{"compound": "Mo₂Ir", "space_group": "I4/mmm, No. 139", "method": "DFT (PBEsol)", "resistivity–mean free path product in the basal plane [10⁻¹⁶ Ω m²]": 8.115, "ρλ figure of merit for c-axis transport [10⁻¹⁶ Ω m²]": 10.60}